A Ca_In center in ordered In0.25Al0.75P (space group P-43m, no. 215) (an ordered alloy) was studied in DD-RSH-CAM, where its distance from the Ca atom to its nearest neighbour, P (charge +1) equals 2.69 Å, its displacement of the Ca atom from the lattice site (charge +1) equals 0.26 Å, its distance from the Ca atom to its nearest neighbour, P (charge 0) equals 2.68 Å, its displacement of the Ca atom from the lattice site (charge 0) equals 0.25 Å, its distance from the Ca atom to its nearest neighbour, P (charge -1) equals 2.66 Å and its displacement of the Ca atom from the lattice site (charge -1) equals 0.02 Å.